Simulation summary

1. trigonal Al6P5N in P31m: GGA-PBEsol static dielectric constant κ 11.4
2. rhombohedral CaCP2 in R-3m: GGA-PBEsol (remark: doubtful) static dielectric constant κ 17.7
3. rhombohedral ScYN2 in R3m: GGA-PBEsol static dielectric constant κ 13.3
4. cubic Nb3VFe4Sb4 in P-43m: GGA-PBEsol (remark: doubtful) static dielectric constant κ 48.0
5. Cu3AlRh2O6 in C2/m: GGA-PBEsol static dielectric constant κ 11.2
6. tetragonal Li2SiN2 in I4/mmm: GGA-PBEsol static dielectric constant κ 6.7
7. trigonal YAlN2 in P3m1: GGA-PBEsol static dielectric constant κ 12.4
8. trigonal ScInAlN3 in P3m1: GGA-PBEsol static dielectric constant κ 33.8